According to HSE12, tetragonal tantalum gallium boride (Ta$_{4}$GaB) (P4/mcc) has a DOS near E$_{F}$ (about ±0.4 eV) of 0.351 states/eV per atom. At the r²SCAN+D3(BJ) level, a neutral titanium interstitial in orthorhombic titanium vanadium carbide (Ti$_{3}$VC$_{3}$) (Cmcm) (calculated in a cell of 28 atoms) (remark: doubtful: the average over energy may be far from the value at the Fermi level itself, and can even change the other way) shows a DOS near E$_{F}$ (about ±0.4 eV) of 0.424 states/eV per atom. According to DFT (LDA), monoclinic scandium vanadium oxide (Sc$_{2}$V$_{3}$O$_{8}$) (C2/m) has a DOS near E$_{F}$ (about ±0.4 eV) of 0.605 states/eV per atom, a spin polarization near the Fermi level of 43.67 % and a maximum local spin moment of 1.406 μ_B. According to DFT (LDA), the neutral yttrium vacancy in trigonal yttrium copper aluminum germanide (Y$_{3}$CuAl$_{3}$Ge$_{2}$) (P31m) (calculated in a cell of 27 atoms) has a DOS near E$_{F}$ (about ±0.4 eV) of 0.419 states/eV per atom.